Calculations on the Ir$_{Hf}$ defect in baddeleyite-type hafnium oxide (q = +2, S = 3/2, approximately C1 symmetry) with PBEsol on HSE06 geometries (remark: the ground state is unsure) yield a total net spin on hafnium atoms of 0.05 electrons, a total net spin on iridium atoms of 1.44 electrons and a total net spin on oxygen atoms of 1.51 electrons.